Crystal, Symmetry, Case, Method, Remark, Result
B-doped diamond (C) with N_B = 10^19 cm⁻³ and T_growth = 1300 °C, -, -, VASP (PBEsol), "in holes, at the solubility limit", log10 doping limit (cm⁻³) 19.02
La3In intermetallic, Fm-3m, -, DFT (PBE), -, mass per unit volume 6.71 g/cm³; energy relative to competing phases 146 meV atom⁻¹; cohesive energy 3.91 eV/atom; total density of states (TDOS) at E_F 1.80 per eV per atom
Rb2Si3B2O10, Fdd2, F(O) defect, "r²SCAN, against HSE06's band edges", -, "E_C − E_D of the dopant 1.61 eV; acceptor level position above E_v 5.70 eV; ionization energy of the deepest defect level, measured from the nearer band edge 1.61 eV"
Pd6P, P4/mmm, (112) surface, r2SCAN meta-GGA, -, E_surf 1.37 J m⁻²
copper molybdenum sulfide (CuMo6S8), P1, -, r2SCAN meta-GGA, -, mean atomic volume 17.9 Å³/atom
"gallium-doped germanium with a dopant concentration of 10^20.15 cm⁻³, grown at 520 °C under a hydrogen partial pressure of 10^−1 bar and subsequently annealed at 300 °C", -, -, "HSE (25% exact exchange in Si, 33% in Ge) defect energies with mass action", "in holes, at the solubility limit", log10 doping limit (cm⁻³) 20.37
CeNi2B2C, I4/mmm, (112) facet, r2SCAN meta-GGA, -, E_surf 1.53 J m⁻²
ilmenite-type CdGeO3, -, -, r2SCAN meta-GGA, -, magnetic moment per atom 0.00 Bohr magnetons per atom
K2CdBr2F2, I4/mmm, -, rev-vdW-DF2, -, mean atomic volume 23.8 Å³/atom
TiNb4Sb4, I4/m, -, DFT-LDA, -, formation energy per atom -0.34 eV/atom
aluminum rhodium vanadium oxide (Al2RhV3O12), C2/m, -, r2SCAN meta-GGA, -, formation energy per atom -2.51 eV/atom
Sc2Au3 intermetallic, I4/mmm, -, r2SCAN meta-GGA, -, formation energy per atom -0.86 eV/atom
magnesium beryllium fluoride (Mg2BeF6), P-31m, -, r2SCAN meta-GGA, -, magnetic moment per atom 0.00 Bohr magnetons per atom
20 nm Ga20In16N36 film with Ba–O defect complexes, -, -, "HSE06 with charge correction, with the valence edge from PBE+U shifted to HSE06", -, trap level above the valence band edge 0.6620 eV
HT-TiPtGe, -, (210) facet, r2SCAN meta-GGA, -, work function 4.59 eV
RuB2S3, P6322, (10-10) facet, r2SCAN meta-GGA, -, work function 4.79 eV